First-principles data

We ran r2SCAN+rVV10 on a surface Mo atom (bonded to H and 10 Mo, and to C of the adsorbate; level with the adsorbate-free surface's top heavy atom; one of 2 alike) beside reacted SiMe2(NMe2)2 (split into C5H15N2Si (on Mo) and CH3 (on Mo)) on adsorbate-free Mo (110) facet (coverage = 0.89/nm2) (remark: other products may be lower) and found that its Mo–H bond length is 2.02 Å, its smallest bond length d(Mo–Mo) is 2.65 Å, its largest bond length d(Mo–Mo) is 3.16 Å and its bond length between surface Mo and adsorbate C is 2.36 Å.